r2SCAN+rVV10 predicts that CeRb3S6Tb2 in C2/m has an electron density-of-states effective mass of 1.0 m0, a Nc at 300 K of 2.5e+19 per cm³, a gap to the next-higher conduction band in the same spin channel of 0.18 eV, an energy separation to the opposite-spin conduction band minimum of 0.06 eV, a density-of-states mass md* for holes of 20 m0 and a valence band effective density of states Nv at 300 K of 2.3e+21 per cm³.

r²SCAN gives AgRhS2 in P3m1 an electron density-of-states effective mass of 1.1 m0, a Nc at 300 K of 3e+19 per cm³, an energy separation between the two lowest conduction bands of 1.37 eV, a hole eff. mass of 1.3 m0, a density-of-states mass md* for holes of 4.8 m0 and a valence band effective density of states Nv at 300 K of 2.7e+20 per cm³.

r²SCAN gives EuF5Ra in C2/c an electron density-of-states effective mass of 33 m0, a Nc at 300 K of 4.7e+21 per cm³, a gap to the next-higher conduction band in the same spin channel of 3.74 eV, a density-of-states mass md* for holes of 38 m0, a valence band effective density of states Nv at 300 K of 5.9e+21 per cm³ and an energy separation to the next valence band of the same spin of 0.00 eV.

r2SCAN+rVV10 gives Cs2K2O4Ti in I-42m an electron density-of-states effective mass of 0.57 m0, a Nc at 300 K of 1.1e+19 per cm³, an energy separation between the two lowest conduction bands of 1.34 eV, a hole eff. mass of 7.2 m0, a density-of-states mass md* for holes of 8.9 m0 and a valence band effective density of states Nv at 300 K of 6.7e+20 per cm³.

r2SCAN+rVV10 gives K3S3SbSe in R3c an electron density-of-states effective mass of 1.0 m0, a Nc at 300 K of 2.7e+19 per cm³, an energy separation between the two lowest conduction bands of 0.06 eV, a hole eff. mass of 1.9 m0, a density-of-states mass md* for holes of 3.1 m0 and a valence band effective density of states Nv at 300 K of 1.4e+20 per cm³.

r2SCAN+rVV10 predicts that C3H3KN10O2 in P-1 has an electron density-of-states effective mass of 11 m0, a Nc at 300 K of 9e+20 per cm³, an energy separation between the two lowest conduction bands of 0.01 eV, a hole eff. mass of 4.2 m0, a density-of-states mass md* for holes of 3.8 m0 and a valence band effective density of states Nv at 300 K of 1.9e+20 per cm³.

r²SCAN gives SrAuF6 in P-1 an electron density-of-states effective mass of 21 m0, a Nc at 300 K of 2.5e+21 per cm³, a gap to the next-higher conduction band in the same spin channel of 0.14 eV, a hole eff. mass of 12 m0, a density-of-states mass md* for holes of 17 m0 and a valence band effective density of states Nv at 300 K of 1.7e+21 per cm³.

r²SCAN gives sodium orthophosphate in Pmn21 an electron density-of-states effective mass of 0.52 m0, a Nc at 300 K of 9.5e+18 per cm³, an energy separation between the two lowest conduction bands of 2.25 eV, a hole eff. mass of 20 m0, a density-of-states mass md* for holes of 20 m0 and a valence band effective density of states Nv at 300 K of 2.2e+21 per cm³.

r²SCAN gives YSi3N5 in P212121 an electron density-of-states effective mass of 4.5 m0, a Nc at 300 K of 2.4e+20 per cm³, an energy separation between the two lowest conduction bands of 0.00 eV, a hole eff. mass of 4.9 m0, a density-of-states mass md* for holes of 8.8 m0 and a valence band effective density of states Nv at 300 K of 6.5e+20 per cm³.

r²SCAN predicts that As4Ni3Zr3 in I-43d has an electron density-of-states effective mass of 1.1 m0, a Nc at 300 K of 2.7e+19 per cm³, an energy separation between the two lowest conduction bands of 0.00 eV, a hole eff. mass of 2.1 m0, a density-of-states mass md* for holes of 9.6 m0 and a valence band effective density of states Nv at 300 K of 7.4e+20 per cm³.

r²SCAN gives As3Ca2CuZn2 in P63/mmc an electron density-of-states effective mass of 0.57 m0, a Nc at 300 K of 1.1e+19 per cm³, an energy separation between the two lowest conduction bands of 0.00 eV, a hole eff. mass of 0.29 m0, a density-of-states mass md* for holes of 0.58 m0 and a valence band effective density of states Nv at 300 K of 1.1e+19 per cm³.

r2SCAN+U predicts that AsBiCoO5 in P-1 has an electron density-of-states effective mass of 2.2 m0, a Nc at 300 K of 8.1e+19 per cm³, a gap to the next-higher conduction band in the same spin channel of 0.14 eV, a hole eff. mass of 7.0 m0, a density-of-states mass md* for holes of 5.6 m0 and a valence band effective density of states Nv at 300 K of 3.4e+20 per cm³.